Compound, System, Method, Remark, Result
atomic H adsorbed on Mo(110) precovered with 2.3 (Cp) per nm², 1.75 nm² cell, rev-vdW-DF2, -, shortest H–Mo bond length between adsorbate and surface 1.93 Å
single H atom bound to the Si-terminated tetragonal MoSi2(112) slab already carrying 14.5 F adatoms per nm², 1.24 nm² of surface per periodic cell, rev-vdW-DF2, the surface itself rearranges; the layer has a lower arrangement that the search missed; may include a further rebuilding of the surface, shortest H–Mo bond length between adsorbate and surface 1.75 Å; shortest H–Si bond length between adsorbate and surface 1.83 Å